Calculated properties

Task: estimate the HSE06@PBE result for sulfur-site antimony (Sb(S)) in HgS (#154) (1 out of 12).
Answer: calculated HOMO-LUMO gap 0.866 eV, total spin moment m_s of the cell 1 μB and maximum site-projected spin moment 0.256 μB

Task: estimate the PET-MAD-S 1.6 (machine-learned potential) result for GaInSb2 (#156).
Answer: V/N 32.0 Å³ per atom

Task: estimate the PET-OMAD-S+D3(BJ) (machine-learned potential) result for NbAs2 (C2/m).
Answer: formation enthalpy -0.61 eV atom⁻¹

Q: What does HSE06@PBE give for a neutral nitrogen-site vacancy (V(N)) in CsNC (#38) (calculated in a cell of 36 atoms)?
A: The calculated largest E_g near the Fermi energy is 3.784 eV, the calculated HOMO-LUMO gap is 3.784 eV, the total spin moment m_s of the cell is 3 μB and the maximum site-projected spin moment is 0.762 μB.

Task: estimate the PBEsol result for the MnP-type NiGe (100) surface (d_slab = 5.3 Å).
Answer: electron work function 4.47 eV

Task: estimate the PET-OMat-S (machine-learned potential) result for Rb4PCl (#31).
Answer: formation enthalpy -0.78 eV atom⁻¹

Task: estimate the HSE06@PBE result for Ga2CS (#160).
Answer: calculated largest E_g near the Fermi energy 1.662 eV and calculated HOMO-LUMO gap 1.662 eV

Q: What does PET-OMAD-S (machine-learned potential) give for the MoWN2 (100) surface (#44) (d_slab = 7.2 Å)?
A: The specific surface energy is 2.02 J m⁻².

Task: estimate the PBE result for Ge2Sb2Te5 (#8).
Answer: calculated HOMO-LUMO gap 0.000 eV

Task: estimate the optB88-vdW result for the Ga2InP3 (010) surface (#44) (d_slab = 5.9 Å).
Answer: ionisation energy 5.36 eV

Task: estimate the PBE result for the (11-20) surface of Cd2SeTe (R3m) (9.1 Å film).
Answer: specific surface energy 0.20 J m⁻²

Experimentally, In2O3 (Ia-3) has a formation enthalpy of -930.9 kJ/mol (298 K).
Q: What does r2SCAN give for Rh2O3(II)-type In2O3?
A: The formation enthalpy is -1.81 eV atom⁻¹.

As measured, GaS (P63/mmc) has an ionisation energy of 6.5 eV.
Task: estimate the PBE0@PBE result for a two-dimensional structure of β-GaS (#194) (N = 4 layers).
Answer: ionisation energy 6.51 eV

Task: estimate the MACE-MPA-0 (machine-learned potential) result for a neutral tellurium-site vacancy (V(Te)) in rhombohedral AgSbTe2 (28-site supercell, all Δμ = 0 relative to the elemental phases).
Answer: formation energy 1.32 eV

Q: What does PBE+D3(BJ) give for the In2AuSb2 (001) surface (#13) (d_slab = 5.7 Å)?
A: The electron work function is 3.99 eV.

Q: What does PBEsol give for silicon-site aluminum (Al(Si)) (site 5 of 5) in SiGe (#1) (1 out of 15) (remark: doubtful: the k-mesh, or the interpolation on it, may be too coarse)?
A: The substitutional energy is 0.34 eV.